DFT results

When TlHg2PuBr8 (#2) is calculated with r2SCAN+rVV10, the electron mass (at 12° from the normal to the ab plane) is 14 m_e.